Simulation summary

compound; space group; system; theory; DMFT magnetic-ion character of the band-edge states (lesser of the two edge values, 0 if there is no gap or a broad band defines it) [%]
Mn2Nb9S6; P-62m; double counting: fixed, bands: pbesol, kelvin: 600; PBEsol+DMFT at 600 K with a fixed double counting; 0.00